formula & case & method & remark & ΔE_ads relative to the clean surface (positive = weaker adsorption) [eV] \\
\hline
NH2 adsorbed on Ir(111) precovered with 1.9 (Cp) per nm² & 1.61 nm² cell & r2SCAN+rVV10//rev-vdW-DF2 & the same calculation in rev-vdW-DF2 missed its lab check on clean surfaces; the layer rearranges into a lower form than its reference; the clean surface's cell may differ in width & 0.31 \\
SiH3SiH2 adsorbed on Si-terminated NbSi2(10-12) precovered with 5.2 I per nm² & 1.53 nm² cell & RPBE//rev-vdW-DF2 & the same calculation in rev-vdW-DF2 missed its lab check on clean surfaces; the layer rearranges into a higher form than its reference, and a lower one may exist; an adsorbed state may be short-lived; the clean surface was searched harder than the layer & 0.60 \\
MoHCp(CO)3 adsorbed on Mo(110) precovered with 9.1 CO per nm² & slab cell with a surface area of 1.75 nm² & r2SCAN+rVV10//rev-vdW-DF2 & the same calculation in rev-vdW-DF2 missed its lab check on clean surfaces; an adsorbed state may be short-lived; it may split as it lands & 1.39 \\
HCOOH* on Rh(111) at an EtCp precoverage of 1.9 nm⁻² & slab cell with a surface area of 1.57 nm² & RPBE//rev-vdW-DF2 & the same calculation in rev-vdW-DF2 missed its lab check on clean surfaces; an adsorbed state may be short-lived; the clean surface's cell may differ in width & 0.36 \\
Si3H8 on Co/Si-terminated CoSi(100) with 1.3 iPr-amd nm⁻² preadsorbed & 1.56 nm² cell, iPr-amd: N,N'-diisopropylacetamidinate & optB88-vdW//rev-vdW-DF2 & the same calculation in rev-vdW-DF2 missed its lab check on clean surfaces; an adsorbate has partly split; an adsorbed state may be short-lived; it may split as it lands; the clean surface's cell may differ in width & 0.21 \\
HCHO on Ru(0001) in the presence of preadsorbed acac (2.5 ligands/nm²) & 1.59 nm² cell, acac: acetylacetonate & rev-vdW-DF2 & this method missed its lab check on clean surfaces; the clean surface's cell may differ in width & 0.05 \\
SiH3SiH2 adsorbed on Si-terminated Mo3Si(110) precovered with 5.9 I per nm² & 1.35 nm² cell & RPBE//rev-vdW-DF2 & the same calculation in rev-vdW-DF2 missed its lab check on clean surfaces; an adsorbate has partly split & 2.12 \\
SiHI2 adsorbed on the Si-terminated (111) face of CoSi2 after preadsorption of 3.6 CO species per nm² & slab cell with a surface area of 1.12 nm² & RPBE//rev-vdW-DF2 & the same calculation in rev-vdW-DF2 missed its lab check on clean surfaces; an adsorbed state may be short-lived & 0.52 \\
Ni(Me-amd)2 adsorbed on Al/Ni-terminated NiAl(110) precovered with 2.4 Me-amd per nm² & 1.64 nm² cell, Me-amd: N,N'-dimethylacetamidinate & RPBE//rev-vdW-DF2 & the same calculation in rev-vdW-DF2 missed its lab check on clean surfaces; an adsorbed state may be short-lived; it binds differently on the clean surface & 4.42 \\
SiH3Cl adsorbed on Ni/Si-terminated NiSi(111) precovered with 1.9 Me-amd per nm² & 1.54 nm² cell, Me-amd: N,N'-dimethylacetamidinate & RPBE//rev-vdW-DF2 & the same calculation in rev-vdW-DF2 missed its lab check on clean surfaces; an adsorbed state may be short-lived; the search may have missed a lower arrangement of the layer; the clean surface's cell may differ in width & -0.21 \\